1. Au2 Ge2 Te5 in P$\bar{3}$m1, trigonal, (11$\bar{2}$0)-oriented surface, 4.2 Å thick layer: GGA-PBE mean nearest-neighbour distance 2.716 Å, separation of the film's two opposite outermost atomic planes 2.400 Å, minimum atomic pair distance r$_{min}$ 2.695 Å
2. Ge2 Ti1, (010) slab, thickness ≈ 11 Å, Al substituted for the outermost Ge: GGA-PBEsol mean nearest-neighbour distance 2.588 Å, distance between the outermost atomic planes 9.775 Å, separation between a replacement atom and the closest atom in the rest of the thin film 2.642 Å
3. Si1 Te2 in I$\bar{4}$2d, tetragonal, (110)-oriented surface, 15.5 Å thick layer: GGA-PBEsol mean nearest-neighbour distance 2.479 Å, separation of the film's two opposite outermost atomic planes 14.49 Å, minimum atomic pair distance r$_{min}$ 2.319 Å
4. In, (111) slab, thickness ≈ 8 Å, Au substituted for the outermost In: GGA-PBE mean nearest-neighbour distance 2.997 Å, distance between the outermost atomic planes 5.737 Å, separation between a replacement atom and the closest atom in the rest of the thin film 2.689 Å
5. Si2CGe in P63mc, (10-10) surface, 11.8 Å film: GGA-PBEsol mean nearest-neighbour distance 2.024 Å, separation of the film's two opposite outermost atomic planes 12.26 Å, minimum atomic pair distance r$_{min}$ 1.826 Å
6. Ge2 W1 in I4/mmm, tetragonal, (001)-oriented surface, 8.2 Å thick layer: GGA-PBEsol mean nearest-neighbour distance 2.668 Å, separation of the film's two opposite outermost atomic planes 6.843 Å, minimum atomic pair distance r$_{min}$ 2.655 Å
7. costibite (CoSbS), (010)-oriented surface, 9.6 Å thick layer: GGA-PBEsol mean nearest-neighbour distance 2.270 Å, separation of the film's two opposite outermost atomic planes 9.121 Å, minimum atomic pair distance r$_{min}$ 2.125 Å
8. Ni1 Pd1 in R$\bar{3}$m, rhombohedral, (10$\bar{1}$0)-oriented surface, 6.1 Å thick layer: LDA mean nearest-neighbour distance 2.434 Å, separation of the film's two opposite outermost atomic planes 4.911 Å, minimum atomic pair distance r$_{min}$ 2.339 Å
9. CoNiB2 in Amm2, (010) surface, 4.3 Å film: GGA-PBEsol mean nearest-neighbour distance 1.919 Å, separation of the film's two opposite outermost atomic planes 2.797 Å, minimum atomic pair distance r$_{min}$ 1.775 Å
10. Ag1 Cu1 S1 in Cmcm, orthorhombic, (100)-oriented surface, 7.8 Å thick layer: GGA-PBEsol mean nearest-neighbour distance 2.261 Å, separation of the film's two opposite outermost atomic planes 6.634 Å, minimum atomic pair distance r$_{min}$ 2.147 Å
11. Sb1 Y1, (001) slab, thickness ≈ 12 Å, Sc substituted for the outermost Y: GGA-PBEsol mean nearest-neighbour distance 2.949 Å, distance between the outermost atomic planes 9.266 Å, separation between a replacement atom and the closest atom in the rest of the thin film 2.833 Å
12. TaNbN in P3m1, (11-20) surface, 4.7 Å film: GGA-PBEsol mean nearest-neighbour distance 2.057 Å, separation of the film's two opposite outermost atomic planes 2.989 Å, minimum atomic pair distance r$_{min}$ 2.006 Å